Calculated properties

With DFT (PBE), we obtain for Ga-site Cd in corundum-type Ga2O3 (25% Cd-doped) a net spin magnetisation per cell of 1 μB and a largest atomic spin magnetic moment of 0.163 μB.